First-principles data

| formula | space group | case | functional | remark | result | measured |
|---|---|---|---|---|---|---|
| γ-calcium sulphate | P6222 | - | r2SCAN meta-GGA | - | modulus of rigidity 37 GPa; Young's modulus 94 GPa | CaSO4 (anhydrite, Cmcm): shear modulus = 29.1 GPa (isotropic polycrystal average), Young's modulus = 87 GPa |
| tetragonal H8Li3N4Na | I-4 | - | HSE06 hybrid DFT | - | calculated direct band gap 4.39 eV | - |
| LiMgAs | F-43m | - | derived from VASP (r²SCAN) and from the RPA on formation and cohesion (on r²SCAN's orbitals) | - | RPA correction to the DFT formation energy 0.007 eV per atom | - |
| YCu4Al8 | I4/mmm | - | r2SCAN meta-GGA | - | exothermicity of the F2 uptake reaction 10.71 eV per molecule; F2 mass uptake (step 1) 10.2 % | - |
| orthorhombic As2K2Si | Ibam | light: lamp, lifetime: 1, gap: HSE06, bands: semilocal, electron mobility: 500, hole mobility: 500 | a device simulation on DFT inputs | with an input set by hand | electron mobility in the cell 500.0 cm² V⁻¹ s⁻¹; μp in the cell 500.0 cm² V⁻¹ s⁻¹ | - |
| AgAl3As2Se2 | P-4m2 | - | derived from G₀W₀@HSE06 | - | G₀W₀ quasiparticle gap opening relative to HSE06 0.55 eV | - |
| cubic Fe3Ge | Pm-3m | (221) facet | r2SCAN meta-GGA | - | surface formation energy 1.97 J m⁻² | - |
| monoclinic Ag2CdSSe3Sn | Cm | - | r²SCAN+rVV10 | - | modulus of rigidity 12 GPa; Young's modulus 33 GPa | - |
| ScGaO3 | C2/m | (100) surface | r2SCAN meta-GGA | - | VBM depth below vacuum 6.74 eV | - |
| orthorhombic CdGaSSb | Pmm2 | - | r2SCAN meta-GGA | - | net spin moment 0.00 μB per atom | - |
| orthorhombic C2GaTi4 | Cmcm | - | r2SCAN meta-GGA | - | modulus of rigidity 121 GPa; Young's modulus 295 GPa | - |
| orthorhombic FeNiSi | Pnma | - | r2SCAN meta-GGA | - | modulus of rigidity 85 GPa; Young's modulus 219 GPa | - |
| orthorhombic BO6V3 | Pnma | - | r²SCAN+U+rVV10 | - | cell volume per atom 9.6 Å^3/atom | - |
| rhombohedral C3Cr2Ta2 | R-3m | (0001) facet | r2SCAN meta-GGA | - | WF 4.08 eV | - |
| triclinic O10Si3SrY2 | P-1 | - | diffusion Monte Carlo on cohesion (with LDA's fixed nodes, against r²SCAN) | - | change in cohesive energy on going from DFT to diffusion QMC 0.05 eV per atom | - |
| hexagonal MnS8Ta4 | P63/mmc | - | r2SCAN meta-GGA | - | highest magnetic moment on any atom 4.12 Bohr magnetons; μ0M 0.19 T; magnitude of the spin polarization at the Fermi level 17 %; energy advantage of parallel spin alignment over the best alternative arrangement 10 meV per magnetic atom | Mn0.25TaS2 (alloy): ordered moment = 4.2 μB (for Mn, 4.2 K) |